1. CaPd3Cu8 in P3m1: r2SCAN imaginary part of the interband dielectric function at 3 eV 11, imaginary part of the interband dielectric function at 5 eV 5.6
2. ScZrC in C2/m: r2SCAN imaginary part of the interband dielectric function at 0.5 eV 21, imaginary part of the interband dielectric function at 0.75 eV 19, imaginary part of the interband dielectric function at 1 eV 25, imaginary part of the interband dielectric function at 1.25 eV 20, imaginary part of the interband dielectric function at 1.5 eV 17, imaginary part of the interband dielectric function at 2 eV 9.5
3. Ca2MgAu in P4/mmm: r2SCAN bulk modulus 34 GPa
4. C12H11IN2S in Cc: r²SCAN+rVV10 elastic constant C46 -2.8 GPa
5. Ga4Sb2O9 in Pbam: r²SCAN shifted to the HSE06 gap refractive index in the long-wavelength limit 1.98, optical permittivity ε_opt 3.92, real refractive index (589 nm) 2.03, birefringence Δn at long wavelengths 0.031, double refraction for 589 nm light 0.038, constringence 29
6. ScRuPdAl in F-43m: r2SCAN volume 15.1 Å^3/atom
7. KMnFeCl6 in P312: r²SCAN+U+rVV10 hole eff. mass (ab plane) 7.3 m_0, hole effective mass along c 17 m_0
8. ZrRu5Ga4 in P4/mmm: r2SCAN CIE 1976 lightness 72, CIELAB a* (+ red, − green) -2, colour coordinate b* -1, chroma (C*ab) 2
9. Hf3Pd4Sb4 in I-42m: r²SCAN with spin–orbit coupling valence-band spin-splitting energy 27 meV, spin-splitting coefficient αVB 0.22 eV Å, conduction-band spin splitting 0.00 meV, k-linear conduction-band spin-splitting coefficient 0.25 eV Å
10. Au6ZnAl in P-6m2: r2SCAN avg. Bader vol. (Au) 19.0 Å^3, avg. Bader vol. (Zn) 11.4 Å^3, avg. Bader vol. (Al) 7.9 Å^3
11. LiBa2CuH6 in Fm-3m: r2SCAN formation enthalpy -0.49 eV/atom
12. Sr2Ag4InGe3 in P-4m2: r2SCAN electron occupation of the 4s subshell per germanium atom 1.6, mean energy of the filled germanium 4s states measured from the Fermi level -8.35 eV, electron occupation of the 4p subshell per germanium atom 3.4, mean energy of the filled germanium 4p states measured from the Fermi level -2.41 eV
13. Sr2NiPdIn4 in Amm2: r2SCAN density of states at the Fermi level 0.40 per eV per atom
14. La2BiH2I in P-3m1: r2SCAN formation enthalpy -1.12 eV/atom
15. MgMn6(PO4)6 in P1: r²SCAN+U magnetic moment 0.70 μB/atom
16. K3AcSb2O6 in P-3m1: r2SCAN actinium electric field gradient (Vzz) -11.0 ×10²¹ V/m², EFG asymmetry (Ac) 0.00, antimony electric field gradient (Vzz) -31.8 ×10²¹ V/m², EFG asymmetry (Sb) 0.00, unsigned quadrupole coupling constant (QCC) of Sb 418 MHz, highest Sb NQR frequency 125 MHz
17. HfAg4Zn5 in P4/mmm: r2SCAN bulk modulus 109 GPa
18. Li3Tl(NO3)4 in R32: r²SCAN shifted to the HSE06 gap refractive index in the long-wavelength limit 1.76, optical permittivity ε_opt 3.10, real refractive index (589 nm) 1.80, birefringence Δn at long wavelengths 0.332, double refraction for 589 nm light 0.368, constringence 23
19. USe2Cl2 in C2/m: r²SCAN+rVV10 shortest Se–Se bond length 2.34 Å, shortest U–Cl distance 2.71 Å
20. Y5Mg4Ru4 in I4/m: r2SCAN density of states at the Fermi level 0.40 per eV per atom
21. AuGaTe in P21/c: HSE06 calculated minimum direct energy gap 0.86 eV, calculated fundamental gap including spin–orbit effects 0.58 eV, calculated min. direct gap (incl. SOC) 0.86 eV
22. PdRh2Te2 in Ibam: r2SCAN palladium electric field gradient (Vzz) -9.60 ×10²¹ V/m², EFG asymmetry (Pd) 0.50, unsigned quadrupole coupling constant (QCC) of Pd 153 MHz, highest Pd NQR frequency 44.0 MHz, rhodium electric field gradient (Vzz) 5.36 ×10²¹ V/m², EFG asymmetry (Rh) 0.26
23. GaCrS3 in C2/c: r2SCAN Néel temperature TN 66 K, mean-field critical temperature 177 K, Weiss temperature θW 141 K
24. RbLaHgCl6 in P-31c: r²SCAN+rVV10 rubidium electric field gradient (Vzz) -0.025 ×10²¹ V/m², EFG asymmetry (Rb) 0.00, unsigned quadrupole coupling constant (QCC) of Rb 0.082 MHz, highest Rb NQR frequency 0.041 MHz, lanthanum electric field gradient (Vzz) 1.17 ×10²¹ V/m², EFG asymmetry (La) 0.00
25. Ag2Au7Al2 in Imm2: r2SCAN reflectance at 450 nm 64 %, reflectance at 550 nm 75 %, reflectance at 633 nm 78 %, reflectance at 650 nm 79 %
26. MgCrSi2O6 in C2/c: r²SCAN+U n-type DOS effective mass 4.7 m_0, NC (300 K) 2.6e+20 cm^-3, separation between the lowest conduction band and the next one of the same spin 0.13 eV, hole eff. mass 20 m_0, DOS effective mass m*_DOS (holes) 23 m_0, effective density of states for holes at T = 300 K 2.8e+21 cm^-3
27. Ba2Zn2Ga3 in C2/m: r2SCAN avg. Bader charge (Ba) 1.18 e, avg. Bader charge (Zn) -0.40 e, avg. Bader charge (Ga) -0.52 e
28. CsPbCrCl6 in P312: r²SCAN+U+rVV10 calculated Eg 2.51 eV
29. Mn2Co5Ga3 in R-3m: r2SCAN bulk modulus 180 GPa
30. K2BeSnCl6 in R3: HSE06 calculated Eg 5.01 eV
31. K2Np(PO4)2 in P-3: r²SCAN+U volume 16.9 Å^3/atom
32. BaHfGe2O7 in C2: r2SCAN avg. Bader vol. (Ba) 23.1 Å^3, avg. Bader vol. (Hf) 10.4 Å^3, avg. Bader vol. (Ge) 8.0 Å^3, avg. Bader vol. (O) 15.5 Å^3